Computed values

When tetragonal Ca2AlTaO6 (I4/m) is calculated with DFT-r2SCAN, the shortest Al–O distance is 1.89 Å, the shortest Ta–O distance is 1.97 Å and the shortest Ca–O distance is 2.44 Å.